Calculated properties

With r2SCAN, we obtain for tetragonal Ag3InAl2Se6 (I-4) an E_form of -0.67 eV/atom.
With r2SCAN+rVV10, we obtain for cubic Ba4Ni (Pm-3m) (remark: doubtful: it includes the strain energy of another functional's geometry) an E_form of 0.07 eV/atom.